Formula & Symmetry & Case & Theory & C-site substitutional solution enthalpy of O [eV] & ΔH$_{sol}$(O on C site) at saturation [eV] & Change in supercell volume on replacing one carbon atom with oxygen [Å^3] \\
\hline
C3 Nb2 Ti1 & C2/m, monoclinic & dilute-limit O incorporation & r2SCAN meta-GGA & -3.53 & 0.46 & 0.7 \\
C4 Ta3 Zr1 & I4/mmm, tetragonal & dilute-limit O incorporation & r2SCAN meta-GGA & -3.50 & 1.18 & 1.0 \\
rock salt titanium carbide & Fm$\bar{3}$m, cubic & dilute-limit O incorporation & r2SCAN meta-GGA & -5.59 & -0.30 & -0.8 \\
TiTaC2 & R-3m & dilute O solute & r2SCAN meta-GGA & -4.02 & 0.47 & 0.4 \\